{"formula": "AlHfNbO6", "sg": "#102", "xc": "hybrid DFT (HSE06)", "ΔEf [eV/atom]": -3.11}
{"formula": "SrIrCuZn", "sg": "R3m", "xc": "DFT (PBEsol)", "ΔEf [eV/atom]": -0.16}
{"formula": "Ga3GeIrScSnY2", "sg": "#6", "xc": "DFT (r2SCAN)", "ΔEf [eV/atom]": -0.82}
{"formula": "Ga2Sr5", "sg": "#15", "xc": "r2SCAN+D3(BJ)", "ΔEf [eV/atom]": -0.28}
{"formula": "H3LiO2", "sg": "#12", "xc": "rev-vdW-DF2", "ΔEf [eV/atom]": -1.37, "lab value": "formation enthalpy -188.77 kcal/mol, or -1.3643 eV/atom (single crystal, 298 K)"}
{"formula": "MgPbSe3Sn", "sg": "#156", "xc": "hybrid DFT (HSE06)", "ΔEf [eV/atom]": -0.75}
{"formula": "CuZn6Zr2", "sg": "#164", "xc": "r2SCAN+SOC", "ΔEf [eV/atom]": -0.24}
{"formula": "Rb2BaSn2Se4", "sg": "C2/m", "xc": "DFT (r2SCAN)", "ΔEf [eV/atom]": -1.22}
{"formula": "AgBa4Zn", "sg": "#123", "xc": "PET-MAD-S 1.6 (machine-learned potential)", "ΔEf [eV/atom]": -0.16}
{"formula": "Pt3Rh", "sg": "#139", "xc": "DFT (r2SCAN)", "ΔEf [eV/atom]": -0.01}
{"formula": "Co8Ge3Si", "sg": "#6", "xc": "DFT (PBEsol)", "ΔEf [eV/atom]": -0.29}
{"formula": "ThPtAl", "sg": "P-62m", "xc": "DFT (PBEsol)", "ΔEf [eV/atom]": -1.07}
{"formula": "Cu3Pd4Sn2", "sg": "#12", "xc": "hybrid DFT (HSE06)", "ΔEf [eV/atom]": -0.49}
{"formula": "Co8Cu4NiPd2Pt", "sg": "#139", "xc": "DFT (r2SCAN)", "ΔEf [eV/atom]": 0.07}
{"formula": "AlTi5", "sg": "#65", "xc": "DFT (r2SCAN)", "ΔEf [eV/atom]": -0.17}
{"formula": "GeSi3Ti2", "sg": "#25", "xc": "rev-vdW-DF2", "remark": "doubtful: it includes the strain energy of another functional's geometry", "ΔEf [eV/atom]": -0.35}
{"formula": "GeNbPt", "sg": "#62", "xc": "optB88-vdW", "remark": "doubtful: it includes the strain energy of another functional's geometry", "ΔEf [eV/atom]": -0.41}
{"formula": "MgSb2Zr", "sg": "#164", "xc": "DFT (PBEsol)", "ΔEf [eV/atom]": -0.53}
{"formula": "Al6BiGa2P6Sb", "sg": "#8", "xc": "DFT (r2SCAN)", "ΔEf [eV/atom]": -0.44}
{"formula": "Al2Cu3Pt2", "sg": "#160", "xc": "BEEF-vdW", "remark": "doubtful: it includes the strain energy of another functional's geometry", "ΔEf [eV/atom]": -0.21}
{"formula": "Ba6NiSr8", "sg": "#148", "xc": "MACE-MPA-0 (machine-learned potential)", "ΔEf [eV/atom]": -0.01}
{"formula": "PtTa4", "sg": "#87", "xc": "DFT (LDA)", "remark": "doubtful: it includes the strain energy of another functional's geometry", "ΔEf [eV/atom]": -0.26}
{"formula": "Se8Si3Sn", "sg": "#5", "xc": "DFT (r2SCAN)", "ΔEf [eV/atom]": -0.48}
{"formula": "Cr3Mn4", "sg": "#139", "xc": "r2SCAN+rVV10", "remark": "doubtful: a missing or small moment may come from starting with too little spin, or none", "ΔEf [eV/atom]": 0.34}
{"formula": "InMnI3", "sg": "C2/m", "xc": "DFT (r2SCAN)", "remark": "not the ground state; doubtful: it includes the strain energy of another functional's geometry", "ΔEf [eV/atom]": -0.80}
{"formula": "Al2Ge4La2Sr", "sg": "#8", "xc": "DFT (r2SCAN)", "ΔEf [eV/atom]": -0.66}
{"formula": "CdGeO3 ilmenite", "sg": "R-3", "xc": "RPA@r2SCAN", "ΔEf [eV/atom]": -1.67}
{"formula": "PPt3Y", "sg": "#107", "xc": "MS1", "remark": "doubtful: it includes the strain energy of another functional's geometry", "ΔEf [eV/atom]": -1.04}
{"formula": "Co6V7", "sg": "#166", "xc": "DFT (r2SCAN)", "ΔEf [eV/atom]": -0.09}
{"formula": "AlCoMn2Sc2", "sg": "#12", "xc": "DFT (r2SCAN)", "remark": "doubtful: it includes the strain energy of another functional's geometry", "ΔEf [eV/atom]": -0.19}
{"formula": "C4Hf2TaV", "sg": "#166", "xc": "DFT (PBEsol)", "ΔEf [eV/atom]": -0.78}
{"formula": "BaInPd", "sg": "#12", "xc": "MS1", "remark": "doubtful: it includes the strain energy of another functional's geometry", "ΔEf [eV/atom]": -0.65}